Calculated properties

| Crystal | Case | Method | Remark | Result |
|---|---|---|---|---|
| gas-phase dissociative ionization e⁻ + TiCpMe2 → TiMe2⁺ + Cp + 2 e⁻ | - | r²SCAN-D4//ωB97X-D3(BJ) | not checked against measurements | thermochemical threshold energy at 0 K 10.69 eV |
| Ni(CO)2 on Al/Ni-terminated NiAl(110) in the presence of preadsorbed Al(CH3) (5.3 × 10¹⁴ cm⁻²) | cell cross-section 0.94 nm^2 | r²SCAN+rVV10//rev-vdW-DF2 | the same calculation in rev-vdW-DF2 missed its lab check on clean surfaces | formation energy (against Ni(s), CH4(g), H2O(g) and H2(g)) 2.99 eV; change in adsorption energy from the clean surface (positive if weaker) -0.58 eV |